When ordered MgSe0.5Te0.5 (I-42d) is calculated with DFT (PBEsol) (remark: without LO-TO splitting), the top zone-centre optical mode is 300 1/cm.

When C1 Mg1 Ta2 (R3m) is calculated with DFT (PBEsol) (remark: without LO-TO splitting), the top zone-centre optical mode is 688 1/cm.

When Ag8 F6 Te1 (R-3) is calculated with DFT (PBEsol) (remark: without LO-TO splitting), the top zone-centre optical mode is 318 1/cm.

We ran SG4 on B3 Ca4 N6 Na1 (Im-3m) (remark: without LO-TO splitting) and found that its top zone-centre optical mode is 1757 1/cm.

When N2 P1 Rb1 (Fd-3m) is calculated with PET-MAD-S 1.6 (machine-learned potential) (remark: without LO-TO splitting), the top zone-centre optical mode is 1275 1/cm.

When Ba3 Ga3 Ge2 O14 Sb1 (P321) is calculated with r2SCAN meta-GGA (remark: without LO-TO splitting), the top zone-centre optical mode is 826 1/cm.

We ran DFT (PBEsol) on La5ScIn2N2 (I4/mmm) (remark: without LO-TO splitting) and found that its top zone-centre optical mode is 412 1/cm.

We ran DFT (PBEsol) on monoclinic Ba2BiTaO6 ((100)-plane biaxial strain: +2%) (remark: without LO-TO splitting) and found that its top zone-centre optical mode is 738 1/cm.